rutile SnO2 (P42/mnm), S on O's site, neutral / r2SCAN / distance of the sulfur atom from its nominal lattice position 0.43 Å